DFT results

Calculations on a Ga atom (bonded to 5 O; 3.36 Å from the defect) at an O vacancy (charge +2; the missing O was bonded to 2 In and 1 Ga; nearest metals Ga at 2.0 Å, In at 2.1 Å, In at 2.5 Å, In at 3.0 Å and In at 3.2 Å) in amorphous In-Ga oxide (In:Ga = 1:2) with LAK on r2SCAN geometries (remark: such values missed their lab check; a learned potential made the glass) yield a ⁷¹Ga quadrupolar coupling constant C_Q of 25.3 MHz.

With HSE06 on r2SCAN geometries, we obtain for a Ga atom (bonded to 4 O; 2.44 Å from the defect) at interstitial H (charge -1; as H on metal; nearest metals Zn at 1.7 Å, Ga at 1.9 Å, Zn at 2.1 Å, Ga at 2.4 Å and Zn at 2.9 Å) in amorphous indium gallium zinc oxide with an atomic ratio of In:Ga:Zn = 1:3:6 (remark: such values missed their lab check; a learned potential made the glass; usually not the lowest form at this charge) a ⁷¹Ga quadrupolar coupling constant C_Q of 15.2 MHz.

With r2SCAN, we obtain for a Ga atom (bonded to 4 O; to 5 O without the defect; 2.81 Å from the defect) at an O vacancy (charge +2; the missing O was bonded to 3 Ga; nearest metals Ga at 2.2 Å, Ga at 2.5 Å, Ga at 2.6 Å, Ga at 2.8 Å and Ga at 3.1 Å) in amorphous In-Ga oxide (In:Ga = 2:1) (remark: such values missed their lab check; a learned potential made the glass; the structure isn't a minimum in HSE06) a ⁷¹Ga quadrupolar coupling constant C_Q of 33.5 MHz and a quadrupolar asymmetry parameter ηQ of 0.83.

Calculations on a Ga atom (bonded to 5 O; 2.94 Å from the defect) at an O vacancy with one H 2.9 Å away (charge -1; as H on metal; the missing O was bonded to 3 Ga; the metals nearest to the vacant site are Ga at 1.3 Å, Ga at 1.6 Å, Ga at 2.6 Å, Ga at 3.5 Å and Ga at 3.5 Å) in Ga2O3 (amorphous) with LAK on r2SCAN geometries (remark: such values missed their lab check; a learned potential made the glass; metals trap two of the electrons) yield a ⁷¹Ga quadrupolar coupling constant C_Q of -12.7 MHz.

With LAK on r2SCAN geometries, we obtain for a Ga atom (bonded to 5 O; to 4 O without the defect; 3.38 Å from the defect) at an O vacancy with one H 2.2 Å away (charge -1; as H on metal; the missing O was bonded to 1 Ga and 3 Zn; the metals nearest to the vacant site are Zn at 1.5 Å, Zn at 1.9 Å, Zn at 2.1 Å, Ga at 2.3 Å and Ga at 3.4 Å) in amorphous Ga-Zn-O with Ga:Zn = 1:1 (remark: such values missed their lab check; a learned potential made the glass; the structure isn't a minimum in HSE06; metals trap two of the electrons) a ⁷¹Ga quadrupolar coupling constant C_Q of -16.4 MHz.

Calculations on a Ga atom (bonded to 4 O; 3.89 Å from the defect) at an O vacancy holding one H (charge -1; as H on metal; the missing O was bonded to 2 Ga and 1 Zn; nearest metals Ga at 1.6 Å, Ga at 1.6 Å, Zn at 2.3 Å, Ga at 2.9 Å and Ga at 3.1 Å) in amorphous Ga-Zn-O with Ga:Zn = 5:1 with r2SCAN (remark: such values missed their lab check; a learned potential made the glass; metals trap two of the electrons) yield a ⁷¹Ga quadrupolar coupling constant C_Q of -9.8 MHz and a quadrupolar asymmetry parameter ηQ of 0.58.

Calculations on a Ga atom (bonded to 4 O at 1.83 to 1.88 Å) (the highest in coupling of 5 such) in amorphous In-Ga-Zn oxide (In:Ga:Zn = 2:3:1) (defect-free, quenched sample 3) with LAK on r2SCAN geometries (remark: such values missed their lab check; a learned potential made the glass) yield a ⁷¹Ga quadrupolar coupling constant C_Q of 17.3 MHz.

With LAK on r2SCAN geometries, we obtain for a Ga atom (neighbours O at 1.83, 1.85 and 1.90 Å; H at 1.65 Å; nearest metal Ga at 3.09 Å; 1.65 Å from the defect) at an O vacancy holding one H (charge +1; as H on metal; the missing O was bonded to 1 Ga and 2 Zn; nearest metals Ga at 1.8 Å, Zn at 1.9 Å, Zn at 2.4 Å, Zn at 3.3 Å and Zn at 3.6 Å) in amorphous Ga-Zn-O with Ga:Zn = 1:5 (remark: such values missed their lab check; a learned potential made the glass) a ⁷¹Ga quadrupolar coupling constant C_Q of -7.7 MHz and a quadrupolar asymmetry parameter ηQ of 0.81.

With LAK on r2SCAN geometries, we obtain for a Ga atom (bonded to 4 O; 3.61 Å from the defect) at an O vacancy holding one H (charge -1; as H on metal; the missing O was bonded to 2 Ga and 2 Zn; nearest metals Ga at 1.8 Å, Zn at 2.1 Å, Zn at 2.1 Å, Ga at 2.4 Å and Ga at 3.3 Å) in amorphous Ga-Zn-O with Ga:Zn = 2:1 (remark: such values missed their lab check; a learned potential made the glass; metals trap two of the electrons; includes a lasting rearrangement of the glass) a ⁷¹Ga quadrupolar coupling constant C_Q of 22.6 MHz.

Calculations on a Ga atom (bonded to 4 O; 3.94 Å from the defect) at an O vacancy holding one H (charge -1; as H on metal; the missing O was bonded to 3 Ga; nearest metals Ga at 1.7 Å, Ga at 1.7 Å, Ga at 1.7 Å, Ga at 3.5 Å and Ga at 3.7 Å) in amorphous indium gallium zinc oxide with an atomic ratio of In:Ga:Zn = 1:4:1 with LAK on r2SCAN geometries (remark: such values missed their lab check; a learned potential made the glass; metals trap two of the electrons, and in HSE06 such forms are almost never as stable as charge +1; the sign means little, as η is near 1) yield a ⁷¹Ga quadrupolar coupling constant C_Q of 14.7 MHz.

Calculations on a Ga atom (bonded to 4 O; 3.90 Å from the defect) at an O vacancy holding two H (charge +2; as one H on metal and a hydroxyl; the missing O was bonded to 1 Ga and 3 Zn; nearest metals Zn at 1.8 Å, Zn at 1.9 Å, Ga at 2.2 Å, Zn at 2.9 Å and Ga at 3.3 Å) in amorphous indium gallium zinc oxide with an atomic ratio of In:Ga:Zn = 1:3:2 with LAK on r2SCAN geometries (remark: such values missed their lab check; a learned potential made the glass) yield a ⁷¹Ga quadrupolar coupling constant C_Q of 12.7 MHz.

Calculations on a Ga atom (bonded to 4 O; 3.30 Å from the defect) at interstitial H (charge -1; as H on metal; nearest metals Zn at 1.7 Å, Zn at 1.8 Å, Zn at 1.9 Å, Zn at 2.6 Å and Zn at 3.3 Å) in amorphous Ga-Zn-O with Ga:Zn = 1:2 with r2SCAN (remark: such values missed their lab check; a learned potential made the glass; usually not the lowest form at this charge) yield a ⁷¹Ga quadrupolar coupling constant C_Q of -16.8 MHz and a quadrupolar asymmetry parameter ηQ of 0.52.

With r2SCAN, we obtain for a Ga atom (bonded to 4 O; 2.92 Å from the defect) at an O vacancy holding one H (charge -1; as H on metal; the missing O was bonded to 1 In, 2 Ga and 1 Zn; nearest metals Ga at 1.8 Å, In at 1.9 Å, Ga at 2.3 Å, Zn at 2.3 Å and Ga at 3.5 Å) in amorphous In-Ga-Zn oxide (In:Ga:Zn = 3:2:1) (remark: such values missed their lab check; a learned potential made the glass; metals trap two of the electrons, and in HSE06 such forms are almost never as stable as charge +1; the sign means little, as η is near 1) a ⁷¹Ga quadrupolar coupling constant C_Q of 6.1 MHz and a quadrupolar asymmetry parameter ηQ of 0.92.

With LAK on r2SCAN geometries, we obtain for a Ga atom (bonded to 4 O; 3.46 Å from the defect) at an O vacancy holding one H (charge +1; as H on metal; the missing O was bonded to 1 In and 2 Ga; nearest metals Ga at 1.9 Å, In at 2.1 Å, Ga at 2.4 Å, Zn at 2.8 Å and In at 3.6 Å) in amorphous indium gallium zinc oxide with an atomic ratio of In:Ga:Zn = 1:2:1 (remark: such values missed their lab check; a learned potential made the glass) a ⁷¹Ga quadrupolar coupling constant C_Q of 20.9 MHz.

With r2SCAN with semicore states, we obtain for a Ga atom (bonded to 5 O at 1.85 to 1.98 Å) in amorphous In-Ga-Zn oxide (In:Ga:Zn = 2:1:1) (defect-free, quenched sample 8) (remark: such values missed their lab check; a learned potential made the glass) a ⁷¹Ga quadrupolar coupling constant C_Q of 10.0 MHz.

Calculations on a Ga atom (bonded to 4 O at 1.83 to 1.87 Å) in amorphous indium gallium zinc oxide with an atomic ratio of In:Ga:Zn = 2:1:2 (pristine structure from quench run 7) with r2SCAN with semicore states (remark: such values missed their lab check; a learned potential made the glass) yield a ⁷¹Ga quadrupolar coupling constant C_Q of -11.3 MHz.

Calculations on a Ga atom (bonded to 4 O; 3.15 Å from the defect) at interstitial H (charge -1; as H on metal; nearest metals Zn at 1.6 Å, Zn at 1.8 Å, Zn at 2.7 Å, Zn at 3.0 Å and Ga at 3.1 Å) in amorphous indium gallium zinc oxide with an atomic ratio of In:Ga:Zn = 1:1:4 with LAK on r2SCAN geometries (remark: such values missed their lab check; a learned potential made the glass; usually not the lowest form at this charge) yield a ⁷¹Ga quadrupolar coupling constant C_Q of -10.8 MHz.

With r2SCAN, we obtain for a Ga atom (bonded to 4 O; 3.98 Å from the defect) at interstitial H (charge +1; as a hydroxyl; nearest metals Zn at 2.5 Å, Zn at 2.5 Å, Zn at 2.6 Å, In at 2.7 Å and In at 3.2 Å) in amorphous indium gallium zinc oxide with an atomic ratio of In:Ga:Zn = 2:1:3 (remark: such values missed their lab check; a learned potential made the glass; includes a lasting rearrangement of the glass) a ⁷¹Ga quadrupolar coupling constant C_Q of -15.6 MHz and a quadrupolar asymmetry parameter ηQ of 0.85.

With HSE06 on r2SCAN geometries, we obtain for a Ga atom (bonded to 4 O; 3.03 Å from the defect) at interstitial H (charge -1; as a hydroxyl; nearest metals Ga at 2.5 Å, Ga at 2.6 Å, Ga at 2.8 Å, Ga at 3.0 Å and Ga at 3.2 Å) in amorphous In-Ga-O with In:Ga = 1:5 (remark: such values missed their lab check; a learned potential made the glass; metals trap two of the electrons, and in HSE06 such forms are almost never as stable as charge +1; includes a lasting rearrangement of the glass) a ⁷¹Ga quadrupolar coupling constant C_Q of -8.5 MHz.

Calculations on a Ga atom (bonded to 4 O at 1.82 to 1.91 Å) in amorphous indium gallium zinc oxide with an atomic ratio of In:Ga:Zn = 5:1:6 (pristine structure from quench run 7) with r2SCAN with semicore states (remark: such values missed their lab check; a learned potential made the glass) yield a ⁷¹Ga quadrupolar coupling constant C_Q of -17.5 MHz.